DFT results

## rhombohedral ordered CdIn$_{1.5}$Al$_{0.5}$O$_{4}$ (R$\bar{3}$m)
DFT-r2SCAN results
remark: without LO-TO splitting
ω$_{max}$(Γ): 634 cm^-1

## monoclinic ordered InSe$_{0.25}$S$_{0.75}$ (Pm)
HSE06+D3(BJ) results
formation energy per atom: -0.67 eV/atom

## Sr2LaNbO6 (Fm-3m)
DFT-PBEsol results
cell volume per atom: 15.7 Å^3/atom

## monoclinic Sc$_{2}$Ba$_{2}$O$_{5}$ (C2/m)
DFT-r2SCAN results
static ε$_{r}$: 15.6